{"compound": "SnPbO2", "space_group": "Pbcm", "system": "superlattice period 2 + 2", "method": "rev-vdW-DF2", "volume [Å3/atom]": 19}
{"compound": "Ta4V2FeRu", "space_group": "P4/mmm", "system": "superlattice period 1 + 1", "method": "PET-OMat-S (machine-learned potential)", "volume [Å3/atom]": 15}
{"compound": "CsRbMgCdSb2", "space_group": "Pm", "system": "2 + 2 superlattice", "method": "hybrid DFT (HSE06)", "θD^el [K]": 159.7}
{"compound": "Y2SiGe", "space_group": "Amm2", "system": "superlattice period 1 + 1", "method": "DFT (LDA)", "electronic density of states near the Fermi level (within about 0.4 eV) [states/eV per atom]": 0.540}
{"compound": "Ta2Pd5Ir5", "space_group": "P2/m", "system": "1 + 1 superlattice", "method": "DFT (PBEsol)", "calculated bandgap [eV]": 0.0}
{"compound": "Cs6TeSe5", "space_group": "P31m", "method": "mBJ", "onset of the high-absorption region (α ≥ 10/μm) [eV]": 3.889, "R at 589 nm [%]": 9.758, "n at 589 nm": 1.909, "extinction coefficient at 589 nm": 0.005, "n at 193 nm": 1.790, "extinction coefficient at 193 nm": 0.998}
{"compound": "Nb2Ta2AlGa", "space_group": "P-6m2", "system": "1 + 1 superlattice", "method": "PBEsol+DMFT", "highest long-lived on-site d-electron moment in the paramagnetic (PM) phase [Bohr magnetons]": 0.122, "highest instantaneous on-site magnetic moment of the d electrons [Bohr magnetons]": 1.747, "ratio of the quasiparticle effective mass to the band mass": 1.054}
{"compound": "SnPbTe2", "space_group": "P-6m2", "system": "4 + 4 superlattice", "method": "PET-MAD-S 1.6 (machine-learned potential)", "volume [Å3/atom]": 34}